DFT results

According to rev-vdW-DF2//r2SCAN+rVV10, tricarbonyl(trimethylenemethane)ruthenium adsorbed on a full inhibitor layer of butanethiol (bound by BuSH + OH* → C4H9S* + H2O; 3.3 per nm²), less one molecule per cell, on amorphous HfO2 with 6.7×10¹⁴ OH/cm² (in-plane cell area 1.19 nm²) (remark: not checked against measurements; one patch of a glass that a learned potential made) has a molecular adsorption energy, E(surface + molecule) − E(surface) − E(molecule) of -0.59 eV.